First-principles data

| formula | system | method | remark | result |
|---|---|---|---|---|
| Si | Sn substitutional paired with C in an interstitial position (Sn_{Si}–C_{i}), charge 0, Cs symmetry, local vibrational mode: the 2nd highest of 3 | DFT (r2SCAN) | - | harmonic wavenumber 883 cm^-1; ω_harm (64-site cell, 1 k-point) 900 cm^-1; harmonic frequency with ¹³C substituted for ¹²C at the defect C atom 858 cm^-1; wavenumber ν̃ in the harmonic approximation (Si-30 replacing one Si-28 atom 1.74 Å away from the defect's C) 878 cm^-1 |
| amorphous SiO2 with a surface OH density of 4.1 nm⁻² | band of the symmetric Si-Cl stretch of Cl bonded to Si (mixed with the motion of the slab's own bonds; skeletal bend at Si bonded to three Cl and O; one mode per cell) at the reacting site after the step O-H* + SiCl4 → O-SiCl3* + HCl, supercell cross-section 1.5 nm² | r2SCAN+rVV10 | such values missed their lab check in r2SCAN+rVV10; one small patch, and a learned potential made the glass; the product may have lower forms; less sure, as it couples to atoms that were held | harmonic wavenumber 453 cm^-1; ω_harm (D in place of H) 453 cm^-1 |